Simulation summary

Crystal; Symmetry; System; Method; Lattice thermal conductivity [W/m·K]; kL (no isotope scattering) [W/m·K]; Phonon thermal conductivity κph in grains of size 100 nm [W/m·K]; Phonon thermal diffusivity [mm²/s]; Isochoric heat capacity Cv [MJ/(m³ K)]; Specific-heat-weighted anharmonic phonon linewidth in percent of frequency
lutetium oxysulphide (Lu₂O₂S); P-3m1, #164; at T = 600 K; DFT (r2SCAN); 6.8; 6.8; 4.7; 2.7; 2.57; 2.6